Simulation summary

Calculations on an N atom (in C8H26N4Zr; bonded to 2 C and Zr; one of 2 alike) of reacted Zr(NMe2)4 (turned into C8H26N4Zr (with H2 from the slab, on O)) on a-SiO₂ (4.1 OH/nm²) (coverage 0.69 per nm²) with r2SCAN+rVV10 (remark: one small patch, and a learned potential made the glass; the surface is metastable, as it has a lower form; other products may be lower) yield a shortest N-C bond distance of 1.44 Å, a longest N–C bond of 1.45 Å, a N–Zr bond length of 2.06 Å and a height above the topmost non-hydrogen atom of the adsorbate-free surface of 1.6 Å.

With DFT-r2SCAN, we obtain for the 12 O atoms (those within 4 Å of the defect) at an O vacancy (charge 0; the missing O was bonded to 3 In and 1 Ga; nearest metals In at 1.8 Å, Ga at 1.9 Å, In at 2.6 Å, In at 3.4 Å and In at 3.6 Å) in amorphous mixed oxide of indium, gallium and zinc in the atomic proportions 2:1:1 (remark: not checked against measurements; a learned potential made the glass) a mean O 1s binding energy shift in the initial-state approximation, relative to the same atoms without the defect of 0.02 eV.

With DFT-r2SCAN, we obtain for a Ga atom (bonded to 4 O; 3.73 Å from the defect) at interstitial H (charge -1; as a hydroxyl; nearest metals Ga at 2.5 Å, Ga at 2.6 Å, Zn at 2.7 Å, Zn at 2.7 Å and Zn at 3.0 Å) in amorphous mixed oxide of indium, gallium and zinc in the atomic proportions 2:1:2 (remark: such values missed their lab check; a learned potential made the glass; it may ionize in a larger cell; metals trap two of the electrons, and in HSE06 such forms are almost never as stable as charge +1; includes a lasting rearrangement of the glass; the sign means little, as η is near 1) a ⁷¹Ga QCC (C_Q) of 12.2 MHz and an EFG asymmetry parameter η of 0.92.

Calculations on a C atom (in C11H24N3Zr; bonded to 3 H and N; one of 6 alike) of reacted ZrCp(NMe2)3 (turned into C11H24N3Zr (with H from the slab, on Ga and O)) on amorphous InGaZnO4 with 6.9 OH per nm² (coverage 0.86 per nm²) with PBEsol ΔSCF on r2SCAN+rVV10 geometries (remark: not checked against measurements; one small patch, and a learned potential made the glass; the surface is metastable, as it has a lower form; other products may be lower) yield a C 1s core-level shift (CLS) referenced to C with 3 H and one N as bonded neighbors in an isolated ZrCp(NMe2)3 molecule of 0.27 eV.

Calculations on the reaction [C8H17S]* + Hf(NMe2)4 → NMe2* + [C8H17S]Hf(NMe2)3 (Hf(NMe2)4 = tetrakis(dimethylamido)hafnium) at a full inhibitor layer of 1-octanethiol (bound by OctSH → C8H17S* + ½ H2; 6.1 per nm²) on bare Cu(111) (1.48 nm² cell) with r2SCAN+rVV10 (remark: not checked against measurements; a surface atom is drawn up, over an unknown barrier; an inhibitor lifts off the surface, over an unknown barrier; from a constrained structure, not a true saddle) yield a TS energy relative to separated reactants of 3.77 eV and a transition-state energy relative to the adsorbed state of 4.26 eV.

Calculations on the removal of one fluorine atom from an isolated WH₂F₃ molecule to leave WH₂F₂ with r2SCAN-D4//ωB97X-D3(BJ) (remark: not checked against measurements; a ground state's spin is unsure) yield a BDE at 0 K of 4.93 eV.

With ωB97M-V//ωB97X-D3(BJ), we obtain for the gas-phase dissociation Me-amd⁺ (rearranged) → CH3NCCH3⁺ + NMe (parent molecule: the neutral radical of the N,N'-dimethylacetamidinato ligand) (remark: not checked against measurements) a ΔE_diss(0 K) of 0.81 eV.

With ωB97M-V/SMD//B3LYP-D4, we obtain for Si-H cleavage by OH⁻(aq) in SiH(SiH₃)₂-H (cluster model for Si) (3 further explicit waters, etchant at 1 mol/L, associative path) (remark: this method missed its lab check) a ΔG of the reactant complex vs. separated reactants (25 °C) of 30.4 kJ/mol, a G(TS1) − G(separated reactants) for Si–O formation at 25 °C of 45.0 kJ/mol, a free-energy difference at 25 °C (first intermediate, an adduct, minus separated reactants) of 34.9 kJ/mol, a ΔG of TS2 vs. separated reactants (Si–H cleavage, 25 °C) of 65.7 kJ/mol, a Gibbs free energy change at 25 °C from the separated reactants to the second intermediate, with the bond broken and a new group bonded to the central atom of 59.5 kJ/mol and a Gibbs free energy change from the separated reactants to the product complex at 25 °C of -58.3 kJ/mol.